crystal; symmetry; functional; formation energy [eV/atom]
ordered AgAl0.75Ga0.25Se2; P1, triclinic; PET-OMAD-S (machine-learned potential); -0.53